{"formula": "SiC", "sg": "P63mc", "case": "N on Si's site at the single Shockley stacking fault (4,2) on (0001), 6H polytype, Zhdanov numbers counted towards the Si face, charge +1", "xc": "HSE06 on r2SCAN geometries", "remark": "not checked against measurements", "dopant segregation energy at the site closest to the fault plane, taken from the side of the polar fault with the lower dopant energy, negative values meaning segregation is favored [eV]": 0.106, "dopant segregation energy at the most favorable site near the fault, taken from the side of the polar fault with the lower dopant energy, negative values meaning segregation is favored [eV]": 0.054}
{"formula": "substitutional S on one Si site 2.7 Å below the Si-terminated IrSi(011) surface", "case": "lattice parameters b < a < c", "xc": "RPBE on rescaled rev-vdW-DF2 geometries", "remark": "the same calculation in rev-vdW-DF2 missed its lab check on pure metals; reference state: a whole plane shifted sideways, so it may depend on the slab's size", "seg. energy (ref. like site at depth 4.5 Å, negative favors this site) [eV]": 0.45}
{"formula": "gallium antimonide", "sg": "F4̄3m", "case": "Sb-site Te at the (111) ISF, charge state +1", "xc": "HSE06 on r2SCAN geometries", "remark": "not checked against measurements", "dopant segregation energy at the site closest to the fault plane, taken from the side of the polar fault with the lower dopant energy, negative values meaning segregation is favored [eV]": -0.019}
{"formula": "single P-for-Nb substitution 0.7 Å under the terminating Si plane of NbSi₂(101̄2)", "case": "off-site relaxation of P", "xc": "r2SCAN+rVV10 on rescaled rev-vdW-DF2 geometries", "remark": "the same calculation in rev-vdW-DF2 missed its lab check on pure metals; reference state: metastable, as a structure with a displaced host atom lies lower", "seg. energy (ref. like site at depth 4.1 Å, negative favors this site) [eV]": -2.37}
{"formula": "Ge", "sg": "Fd-3m", "case": "interstitial Au at the intrinsic stacking fault on (111), charge +1", "xc": "r2SCAN (VASP)", "remark": "not checked against measurements; the reference site may not be converged", "minimum segregation energy over the fault sites (E_seg < 0 when bound) [eV]": -0.271}
{"formula": "niobium", "sg": "Im3̄m", "case": "substitutional Sb on the Nb site at the maximum of the generalized stacking fault energy (GSFE) curve for 1/2[11̄1] slip on the (110) plane", "xc": "RPBE on r2SCAN geometries", "remark": "not checked against measurements", "segregation energy at the site closest to the fault plane (negative = bound) [eV]": -0.077}
{"formula": "boron nitride", "sg": "F4̄3m", "case": "B-site Zr at the (111) ISF, charge state +1", "xc": "PBEsol on r2SCAN geometries", "remark": "not checked against measurements", "dopant segregation energy at the site closest to the fault plane, taken from the side of the polar fault with the lower dopant energy, negative values meaning segregation is favored [eV]": -0.685}
{"formula": "substitutional As at the Co site 0.9 Å below the Co/Si-terminated CoSi(100) surface", "case": "off-site relaxation of As", "xc": "BEEF-vdW on rescaled rev-vdW-DF2 geometries", "remark": "the same calculation in rev-vdW-DF2 missed its lab check on pure metals", "seg. energy (ref. like site at depth 4.3 Å, negative favors this site) [eV]": -3.97}